{"formula": "Si(111), with one H on each top Si atom", "case": "etch step (*Si)SiH(OH)2 + HF(g) + H2O(g) → *SiH + H2O(g) + SiHF(OH)2(g) (HF breaking the last Si-Si back bond, with H2O as the proton's relay), 1.15 nm² cell", "xc": "r2SCAN+rVV10", "interatomic Si-F distance in the activated complex (bond made by the reaction) [Å]": 1.71, "interatomic O-H distance in the activated complex (bond made by the reaction) [Å]": 1.02, "interatomic Si-H distance in the activated complex (bond made by the reaction) [Å]": 2.23, "fluorine-hydrogen distance in the transition-state geometry, for the bond that breaks [Å]": 1.52, "oxygen-hydrogen distance in the transition-state geometry, for the bond that breaks [Å]": 1.05, "Si-Si interatomic distance at the saddle point, a bond the reaction breaks [Å]": 2.69}
{"formula": "α-cristobalite SiO2(101) with 4.9 Si-H per nm²", "case": "etch step (*O)3SiH + HF(g) + NH3(g) → (*O)2SiHF + *OH + NH3(g) (HF breaking the Si-O back bond, with NH3 as the proton's relay), 1.63 nm² cell", "xc": "r2SCAN+rVV10", "remark": "the saddle covers only a later part of the step", "Si-F distance at the transition state (a bond that the reaction forms) [Å]": 1.63, "N-H distance at the transition state (a bond that the reaction forms) [Å]": 1.02, "O-H distance at the transition state (a bond that the reaction forms) [Å]": 1.19, "fluorine–hydrogen separation in the transition state for the bond that breaks [Å]": 2.30, "nitrogen–hydrogen separation in the transition state for the bond that breaks [Å]": 1.31, "silicon–oxygen separation in the transition state for the bond that breaks [Å]": 1.96}